DFT (r2SCAN) predicts that an In atom (bonded to 5 O; 3.83 Å from the defect) at an O vacancy holding one H (charge +1; as H on metal; the missing O was bonded to 1 In, 1 Ga and 1 Zn; nearest metals Ga at 1.8 Å, In at 2.1 Å, Zn at 2.4 Å, In at 3.2 Å and Zn at 3.3 Å) in a-In–Ga–Zn–O with cation ratio In:Ga:Zn = 4:2:3 (remark: not checked against measurements; a learned potential made the glass; without the cell's charged background, about 0.2 eV higher per unit of positive charge; with the core hole its sign may differ) has an initial-state In 1s core-level binding energy shift relative to the In average in the defect-free film of 0.42 eV and an initial-state ΔBE(In 1s) vs. the same atom without the defect of 0.24 eV.

DFT (r2SCAN) predicts that an O atom (bonded to 3 In and 1 Zn at 1.93 to 2.59 Å) in a-In-Zn-O (cation ratio In:Zn = 5:1) (defect-free, melt-quenched sample 1) (remark: such values missed their lab check; a learned potential made the glass) has a C_Q(¹⁷O) of 3.51 MHz and an electric field gradient asymmetry parameter of 0.78.

transition-state theory on r2SCAN+rVV10 predicts that one CH4 molecule in porous OSG (SiCOH) with CH3/Si = 2/3 (Si27C18O45H54 cell) (closest guest–host pair H···H at 2.41 Å, in one cell's bottleneck centred 2.71 Å from the nearest atom of the glass without the guest) (remark: not checked against measurements; the glass is a bond-switching model; the gas only turns or shifts at the saddle; one of the path's saddles is unconfirmed, so the barrier may be too low; a lower path may be missing; uncertain by an order of magnitude or more; a real film may be far more permeable) has a log₁₀[P/(mol m⁻¹ s⁻¹ Pa⁻¹)] (that cell, dilute gas, 25 °C) of -12.0, a log₁₀[P/(mol m⁻¹ s⁻¹ Pa⁻¹)] (that cell, dilute gas, 200 °C) of -12.3 and a log₁₀[P/(mol m⁻¹ s⁻¹ Pa⁻¹)] (that cell, dilute gas, 400 °C) of -12.3.

PBEsol + a Boltzmann size-effect model gives CaCu4In [F-43m] (averaged over orientations, single crystal with fully diffuse surfaces) (remark: not checked against measurements; its bulk resistivity comes from a calculation that missed its lab check) a 295 K resistivity of a 5 nm-thick film of 25.1 μΩ-cm, a 295 K resistivity of a 10 nm-thick film of 19.3 μΩ-cm, a 295 K resistivity of a 20 nm-thick film of 16.2 μΩ-cm and a 295 K resistivity of a 50 nm-thick film of 14.4 μΩ-cm.